Mo₃VTeSSe₆ (Pm, no. 6) by r2SCAN-L (remark: doubtful: it includes the strain energy of another functional's geometry) => energy of mixing from Mo3VS2Se6 and Mo3VTe2Se6 in the Pm structure -8.376 meV/atom